formula, system, method, remark, result
nickel disilicide, "(221)-oriented surface, fluorite structure, unreconstructed, terrace ending in a whole Si-Ni-Si layer, vicinal to (111), second lowest-energy edge termination in PBEsol at midway chemical potentials, whose least coordinated atom is Ni with 4 neighbours, with 1 fewer Si atom per period than the crystal and its terraces would have", PBEsol, not checked against measurements, specific surface energy (chemical potentials midway between the pure elements' limits) 1.50 J/m²
amorphous In-Ga-Zn oxide (In:Ga:Zn = 2:2:1), "In atom (bonded to 6 O; 2.64 Å from the defect) at interstitial H (charge -1; as H on metal; nearest metals Ga at 1.5 Å, Ga at 2.5 Å, In at 2.6 Å, In at 3.0 Å and In at 3.1 Å)", LAK on r2SCAN geometries, "such values missed their lab check, which had only other elements; a learned potential made the glass; usually not the lowest form at this charge; includes a lasting rearrangement of the glass; the sign means little, as η is near 1", ¹¹⁵In quadrupolar coupling constant C_Q -154 MHz
aqueous cleavage of the Si-Ge bond of Si(OSiH3)2(GeH3)-GeH3 (a cluster model of SiGe under its native oxide) by HF, "3 additional explicit water molecules, 1 M etchant, associative mechanism", ωB97M-V/SMD//B3LYP-D4, "this method missed its lab check; in ωB97M-V/SMD it lies below a neighboring minimum, so is no barrier from that side", ΔG‡ for H transfer via TS3 measured from the separated reactants at 25 °C 27.6 kJ mol⁻¹
an isolated pair of neutral Xe atoms, lowest electronic state found, scalar-relativistic r2SCAN, -, highest occupied molecular orbital energy at a separation of 1.4 Å -2.45 eV; highest occupied molecular orbital energy at a separation of 1.5 Å -2.49 eV; highest occupied molecular orbital energy at a separation of 1.6 Å -2.19 eV; highest occupied molecular orbital energy at a separation of 1.8 Å -2.52 eV; highest occupied molecular orbital energy at a separation of 2 Å -2.59 eV; highest occupied molecular orbital energy at a separation of 2.2 Å -3.59 eV